hydroxylated α-Al2O3(0001), with 15.3 bridging OH per nm², Si atom (in Cl4Si2; bonded to 3 Cl and Si) of the adsorbed product of the step O-H* + O-Si(SiCl3)Cl2* → (O)2Si(SiCl3)Cl* + HCl (earlier: Si2Cl6 binds at O-H and loses Cl as HCl; SiCl3 = trichlorosilyl), coverage 0.73 per nm²; r²SCAN+rVV10 (remark: the product may have lower forms); distance from Si to its nearest bonded Cl neighbour 2.05 Å; d_max(Si–Cl) 2.08 Å; d(Si–Si) 2.37 Å; height above the topmost non-hydrogen atom of the adsorbate-free surface 2.9 Å